{"formula": "V15Pt", "sg": "#221", "xc": "r2SCAN meta-GGA", "D(EF) with spin-orbit interaction [per eV per atom]": 1.29, "E_coh (SOC) [eV/atom]": 4.81}
{"formula": "Pt4B", "sg": "#68", "xc": "r2SCAN meta-GGA", "D(EF) with spin-orbit interaction [per eV per atom]": 0.43, "E_coh (SOC) [eV/atom]": 5.43}
{"formula": "Hf6InSb2", "sg": "P-62m", "xc": "r2SCAN meta-GGA", "D(EF) with spin-orbit interaction [per eV per atom]": 0.31}
{"formula": "LaRhSn3", "sg": "#107", "xc": "r2SCAN meta-GGA", "D(EF) with spin-orbit interaction [per eV per atom]": 0.33}
{"formula": "Mg2In2Bi", "sg": "#2", "xc": "r2SCAN+rVV10", "D(EF) with spin-orbit interaction [per eV per atom]": 0.41}
{"formula": "SrPt12B6", "sg": "R-3m", "xc": "r2SCAN meta-GGA", "D(EF) with spin-orbit interaction [per eV per atom]": 0.31}
{"formula": "CaHfAsP", "sg": "#160", "xc": "r2SCAN meta-GGA", "D(EF) with spin-orbit interaction [per eV per atom]": 0.11}
{"formula": "RhBi2", "sg": "#2", "xc": "r2SCAN+rVV10", "D(EF) with spin-orbit interaction [per eV per atom]": 0.20}
{"formula": "YMnPt6", "sg": "#123", "xc": "r2SCAN meta-GGA", "D(EF) with spin-orbit interaction [per eV per atom]": 0.84, "E_coh (SOC) [eV/atom]": 5.50}
{"formula": "In5Bi2", "sg": "#12", "xc": "r2SCAN+rVV10", "D(EF) with spin-orbit interaction [per eV per atom]": 0.48}
{"formula": "Ce2Ir4GeSi3", "sg": "#115", "xc": "r2SCAN meta-GGA", "D(EF) with spin-orbit interaction [per eV per atom]": 0.64}
{"formula": "BaAgInSn2", "sg": "#119", "xc": "r2SCAN meta-GGA", "D(EF) with spin-orbit interaction [per eV per atom]": 0.20}
{"formula": "CaPd4Au8", "sg": "I4/mmm", "xc": "r2SCAN meta-GGA", "D(EF) with spin-orbit interaction [per eV per atom]": 0.35}
{"formula": "ThBi2", "sg": "#129", "xc": "r2SCAN+rVV10", "D(EF) with spin-orbit interaction [per eV per atom]": 0.40}
{"formula": "Ba3Ir4Sn16", "sg": "#139", "xc": "r2SCAN meta-GGA", "D(EF) with spin-orbit interaction [per eV per atom]": 0.48}
{"formula": "Fe3PtAs4", "sg": "#6", "xc": "r2SCAN meta-GGA", "D(EF) with spin-orbit interaction [per eV per atom]": 0.44}